{"compound": "orthorhombic Zr2Ru3PdSi3 (010)", "space_group": "Amm2", "system": "5.4 Å film", "method": "DFT-r2SCAN", "work function φ [eV]": 3.84}
{"compound": "orthorhombic ScCuB (100)", "space_group": "Cmcm", "system": "3.4 Å film", "method": "DFT-PBEsol", "work function φ [eV]": 3.51}
{"compound": "ScCoFeGe2", "space_group": "I-4m2", "system": "(100) surface, 5.8 Å film", "method": "DFT-PBEsol", "work function φ [eV]": 4.28}
{"compound": "rhombohedral Ag4Sn2Se5 (10-11)", "space_group": "R-3m", "system": "3.6 Å film", "method": "DFT-r2SCAN", "work function φ [eV]": 5.55}
{"compound": "hexagonal MgLaRu (10-10)", "space_group": "P-62m", "system": "12.5 Å film", "method": "MGGAC", "work function φ [eV]": 2.74}
{"compound": "monoclinic LaAsP (110)", "space_group": "P21/c", "system": "10.1 Å film", "method": "HSEsol+SOC", "work function φ [eV]": 3.74}
{"compound": "tetragonal Zr4TiC5 (001)", "space_group": "I4/mmm", "system": "11.5 Å film", "method": "EV93", "work function φ [eV]": 3.48}
{"compound": "trigonal V2Ru (11-20)", "space_group": "P-3m1", "system": "10.3 Å film", "method": "HSE12s", "work function φ [eV]": 4.47}
{"compound": "tetragonal Co2PtPd (100)", "space_group": "P4/nmm", "system": "6.6 Å film", "method": "DFT-PBEsol", "work function φ [eV]": 4.90}
{"compound": "monoclinic Au2Ag8In (001)", "space_group": "C2/m", "system": "6.2 Å film", "method": "DFT-r2SCAN", "work function φ [eV]": 4.35}
{"compound": "Ti2ZnAl3", "system": "thin (100)-oriented layer, about 8 Å thick (on the ordered crystal's own axes)", "method": "TM", "work function φ [eV]": 4.21}
{"compound": "Ta2W5", "space_group": "R-3m", "system": "(0001) surface, 12.9 Å film", "method": "DFT-PBEsol", "work function φ [eV]": 4.24}